Simulation summary

| Formula | Space group | System | Method | Remark | Result | measured |
|---|---|---|---|---|---|---|
| CsRb | No. 123 | neutral antisite Cs on the Rb sublattice, 32-atom cell, Cs-rich | PBE | - | E_f 0.00 eV | - |
| W2HfTiO8 | Cmm2 | - | AM05 | - | mean density of states in a window of roughly ±0.4 eV centred on EF 0.418 states/eV per atom | - |
| ScAlN2 | No. 156 | neutral O interstitial defect, 36-atom cell, from the pure elements | MACE-MPA-0 (machine-learned potential) | - | E_f -0.46 eV | - |
| In2GaAlO6 | No. 187 | neutral In-site vacancy, 30-atom cell | revPBE | - | total spin moment ms of the cell 3 Bohr magnetons; highest spin moment of any atom 0.367 Bohr magnetons | - |
| MoIr | No. 166 | neutral H interstitial defect, 32-atom cell | WC | - | mean density of states in a window of roughly ±0.4 eV centred on EF 0.805 states/eV per atom | - |
| Al5P3As2 | R3m | (11-20) surface, 3.9 Å film | HSEsol | - | IP 6.38 eV | - |
| (010)-oriented PtCu5 surface | No. 65 | 21.5 Å film | MACE-MPA-0 (machine-learned potential) | - | surface formation energy 1.46 J m⁻² | - |
| Sn3GeSe8 | No. 164 | Ga replacing Sn (site 1 of 2), 1 in 9 | PBE+D3(BJ) | - | substitution energy 0.22 eV | - |
| ilmenite-type ZnSnO3 | - | In replacing Zn, 12.5% In | PBEsol | - | a-axis length 5.355 angstrom; c-axis length 14.16 angstrom; ⟨dNN⟩ (dopant site, 6-fold coordination) 2.191 angstrom; per-atom volume change ΔV/V0 2.363 % | - |
| (010)-oriented TiVSi4 surface | No. 38 | 3.5 Å film | revPBE | - | mean density of states in a window of roughly ±0.2 eV centred on EF 1.226 states/eV per atom | - |
| (010)-oriented PbCl2-type CaF2 surface | - | 7.3 Å film | PBE+D3(BJ) | doubtful: it includes the strain energy of another functional's geometry | surface formation energy 0.71 J m⁻² | CaF2 (phase not stated): surface energy = 0.45 J/m² (78 K) |
| gamma TiAl | - | - | r2SCAN | - | mean atomic volume 16.1 Å³/atom | - |
| In2GaAlAs4 | No. 25 | Sn replacing Ga, 1 in 4 | PBEsol | doubtful: it includes the strain energy of another functional's geometry | substitution energy 1.07 eV | - |
| Li3Ag | No. 225 | neutral antisite Li on the Ag sublattice, 32-atom cell, Li-rich | LAK | doubtful: it includes the strain energy of another functional's geometry | E_f 0.26 eV | - |
| Bi3SbTe6 | - | Se replacing Te (site 3 of 6) in a sheet, 1 in 12 | PBE | - | a-axis length 4.374 angstrom; lattice constant b 7.583 angstrom; geometric thickness (center to center of the outermost atoms) 7.553 angstrom; ⟨dNN⟩ (dopant site, 6-fold coordination) 3.163 angstrom; relative change in area per atom -1.003 % | - |
| MgCdZnO3 | P3m1 | - | HSE06@PBE | - | calculated largest eigenvalue gap in the neighborhood of the Fermi level 1.909 eV; calculated HOMO-LUMO gap 1.909 eV | - |